B3LYP-D4/C-PCM with no outer waters run on molecule of C2H3N in an aqueous environment, singlet; ligand, in any protonation state: acetonitrile finished: ZPE correction = 117.6 kJ mol⁻¹
B3LYP-D4/C-PCM with no outer waters run on [CrO2F4]2- (solvent: water), octahedral, singlet finished: ZPE correction = 36.6 kJ mol⁻¹, Cr coordination number = 6
B3LYP-D4/C-PCM with no outer waters run on [HfCl6]2- (solvent: water), octahedral, singlet finished: ZPE correction = 15.5 kJ mol⁻¹, harmonic wavenumber of the symmetric Hf–ligand stretch = 308 cm⁻¹, Hf coordination number = 6
B3LYP-D4/C-PCM with no outer waters run on aqueous-phase [OsO4], tetrahedral, singlet finished: ZPE correction = 33.2 kJ mol⁻¹, harmonic wavenumber of the symmetric Os–ligand stretch = 1018 cm⁻¹, Os coordination number = 4
B3LYP-D4/C-PCM with no outer waters run on [FeF4]2- (solvent: water), distorted tetrahedral, quintet finished: ZPE correction = 13.6 kJ mol⁻¹, harmonic wavenumber of the symmetric Fe–ligand stretch = 420 cm⁻¹, Fe coordination number = 4
B3LYP-D4/C-PCM with no outer waters run on aqueous SO3²⁻, singlet; ligand, in any protonation state: sulfite finished: ZPE correction = 24.2 kJ mol⁻¹
B3LYP-D4/C-PCM with no outer waters run on [AsCl4]⁻(aq), distorted seesaw, singlet finished: ZPE correction = 9.8 kJ mol⁻¹, As coordination number = 4
B3LYP-D4/C-PCM with no outer waters run on aqueous-phase [GeCl4], tetrahedral, singlet finished: ZPE correction = 14.1 kJ mol⁻¹, harmonic wavenumber of the symmetric Ge–ligand stretch = 374 cm⁻¹, Ge coordination number = 4
B3LYP-D4/C-PCM with no outer waters run on [MoF6]⁻(aq), octahedral, doublet finished: ZPE correction = 28.5 kJ mol⁻¹, harmonic wavenumber of the symmetric Mo–ligand stretch = 657 cm⁻¹, Mo coordination number = 6